First-principles data

formula, symmetry, case, method, remark, result
2H-AlN, -, "C_i, charge 0, Cs symmetry, local vibrational mode: the only one, mainly a stretch of N-C", RPBE at r2SCAN's lattice, the ground state's spin is unsure, harmonic wavenumber 1519 cm-1
Cu(111) with no preadsorbed species, -, "band of the bend of CH bonded to two C (mixed with the skeletal bend at C bonded to two C and N; the 8th highest in wavenumber of 8 such; one mode per cell) at the reacting site after the step aniline → NHPh* + H* (aniline dissociates at a bond to H), 0.9 nm² supercell", r2SCAN+rVV10, such values missed their lab check in r2SCAN+rVV10; the product may have lower forms, harmonic wavenumber 743 cm-1
clean Si(001)-2×1, -, "band of the twist of SiH2 bonded to two Si (mixed with the wag of SiH2 bonded to two Si; one mode per cell) at the reacting site after the step Si2H6(g) → Si2H5* + H* (at the two atoms of one dimer (bare Si and bare Si)), 2.4 nm² cell", DFT (PBEsol), the product may have lower forms, harmonic wavenumber 619 cm-1
"hydroxylated α-cristobalite SiO2(101) (single silanols, 4.9 OH/nm²)", -, "band of the torsion of OH bonded to Hf (one mode per cell) at the reacting site before the step Hf-O-H* + SiCl4 → Hf-O-SiCl3* + HCl (earlier: HfCl4 binds at O-H and loses Cl as HCl, then H2O replaces the grafted group's Cl with OH, releasing HCl (three times)), 1.6 nm² supercell", r2SCAN+rVV10, "such values missed their lab check in r2SCAN+rVV10; less sure, as it couples to atoms that were held", harmonic wavenumber 429 cm-1; harmonic wavenumber with D in place of H 328 cm-1
gaseous NiF3⁺, -, "quintet, cation of: nickel trifluoride", ωB97X-D3(BJ), a ground state's spin is unsure, harmonic wavenumber (mode 1 of 6 in ascending order) 73 cm-1; harmonic wavenumber (mode 2 of 6 in ascending order) 135 cm-1; harmonic wavenumber (mode 3 of 6 in ascending order) 142 cm-1; harmonic wavenumber (mode 4 of 6 in ascending order) 218 cm-1; harmonic wavenumber (mode 5 of 6 in ascending order) 733 cm-1; harmonic wavenumber (mode 6 of 6 in ascending order) 910 cm-1
zinc-blende SiGe, F-43m, "interstitial B, an ordered alloy, charge -1, Cs symmetry, local vibrational mode: the highest of 5 found about its light atoms", r2SCAN meta-GGA, "the defect has a further local mode, which wasn't calculated; may depend on the cell's size and k-points", harmonic wavenumber 682 cm-1; harmonic wavenumber (¹⁰B in place of ¹¹B at the defect's B) 710 cm-1; harmonic wavenumber (³⁰Si in place of ²⁸Si at a Si 2.06 Å from the defect's B) 680 cm-1
β-Si3N4(0001) covered with NH2 (6.0 nm⁻²) and NH (6.0 nm⁻²), -, "band of the scissor of NH2 bonded to Si (2 modes per cell) at the reacting site after the step N-H* + HfCp(NMe2)3 → N-Hf(C5H5)(NMe2)2* + HNMe2, 1.5 nm² supercell", r2SCAN+rVV10, such values missed their lab check in r2SCAN+rVV10; the product may have lower forms, harmonic wavenumber (intensity-weighted mean) 1541 cm-1; harmonic wavenumber with D in place of H 1144 cm-1
corundum (Al2O3), -, "C_Al, charge +3, C1 but nearly C3 symmetry, local vibrational mode: the 3rd highest of 3, mostly of atoms other than the defect's C", HSE06 at r2SCAN's lattice, "its lab check passed, but had no case like this", harmonic wavenumber 1076 cm-1
gaseous WO2H, -, name: hydridodioxotungsten, ωB97X-D3(BJ), -, harmonic wavenumber (mode 1 of 6 in ascending order) 331 cm-1; harmonic wavenumber (mode 2 of 6 in ascending order) 464 cm-1; harmonic wavenumber (mode 3 of 6 in ascending order) 677 cm-1; harmonic wavenumber (mode 4 of 6 in ascending order) 1028 cm-1; harmonic wavenumber (mode 5 of 6 in ascending order) 1083 cm-1; harmonic wavenumber (mode 6 of 6 in ascending order) 1998 cm-1
gaseous SnI2, -, name: tin diiodide, ωB97X-D3(BJ), -, harmonic wavenumber (mode 1 of 3 in ascending order) 64 cm-1; harmonic wavenumber (mode 2 of 3 in ascending order) 215 cm-1; harmonic wavenumber (mode 3 of 3 in ascending order) 218 cm-1
monoclinic HfO2, P21/c, "C on O's site next to Mg on Hf's site, charge +2, at a 3-fold site of O, C1 symmetry, local vibrational mode: the 3rd highest of 3", HSE06 at r2SCAN's lattice, "its lab check passed, but had no case like this; may lie within the host's longitudinal optical band", harmonic wavenumber 855 cm-1
hydroxylated bixbyite In2O3(111) surface with 3.4 bridging OH/nm², -, "band of the bend of OH bonded to two In (one mode per cell) at the reacting site before the step O-H* + HfCl4 → O-HfCl3* + HCl, 1.8 nm² supercell", rev-vdW-DF2, such values missed their lab check in r2SCAN+rVV10, harmonic wavenumber 744 cm-1
"Ge(100)-(2×1) with coadsorbed OH and H (one pair per dimer, all OH along one edge of the dimer row)", -, "band of the wag of CH2 bonded to C and N (mixed with the umbrella of CH3 bonded to C; 3 modes per cell) at the reacting site after the step O-H* + Hf(NEtMe)4 → O-Hf(NEtMe)3* + HNEtMe, 1.3 nm² supercell", rev-vdW-DF2, the product may have lower forms, harmonic wavenumber (intensity-weighted mean) 1335 cm-1
4H-SiC, -, "C_Si-P_Si complex, 4H polytype, charge +1, C1 symmetry, local vibrational mode: the highest of 7, mostly of atoms other than the defect's C and P, in a phonon gap", r2SCAN meta-GGA, "its lab check passed, but had no case like this", harmonic wavenumber 717 cm-1
gaseous TaOBr, -, name: bromooxotantalum, ωB97X-D3(BJ), a ground state's spin is unsure, harmonic wavenumber (mode 1 of 3 in ascending order) 140 cm-1; harmonic wavenumber (mode 2 of 3 in ascending order) 272 cm-1; harmonic wavenumber (mode 3 of 3 in ascending order) 1032 cm-1
monoclinic ZrO2, -, "Al_Zr-H_i complex, charge -2, C1 symmetry, local vibrational mode: the highest of 3", r2SCAN meta-GGA, -, "harmonic wavenumber 1486 cm-1; harmonic wavenumber (72-site cell, one k-point) 1465 cm-1; harmonic wavenumber (D in place of the defect's H) 1066 cm-1"